ωB97M-V/SMD//B3LYP-D4 run on aqueous oxidation of the Si-Si bond of SiH3-SiH3 (a cluster model of silicon) by H2O2 with HCl, 3 further explicit waters, etchant at 1 mol/L, its parts already together, multistep oxidation (remark: this method missed its lab check; the change with temperature is unreliable; the vibrations don't confirm a saddle) finished: effective activation Gibbs energy at 80 °C (maximum rise above the lowest preceding minimum, reactants included) = 143.0 kJ mol⁻¹, log10 of the pseudo-first-order Eyring rate constant per bond in s⁻¹ at 80 °C and 1 mol/L preassociated etchant = -8.3
LDA on r2SCAN+rVV10 geometries run on shorted capacitor of polar (Pca21) Hf0.5Zr0.5O2 (001) on Ti-ended TiN(111) and under Pd(111), 8 cation planes thick, ordered alloy, rock-salt TiN and fcc Pd strained to fit the film, abrupt single-domain model, polarization counted from cubic fluorite, polarized away from the top interface (remark: the same calculation in HSE06 missed its lab check; the top electrode is strained by up to 5.4%; the film became distorted at an interface) finished: conduction-band offset from the electrode Fermi level (P away from the interface) = 1.82 eV, Schottky barrier for electrons Φ_Bn (P toward the contact) = 0.30 eV, hole barrier height for polarization directed away from the interface = 2.11 eV, p-type Schottky barrier with polarisation pointing towards the interface = 3.62 eV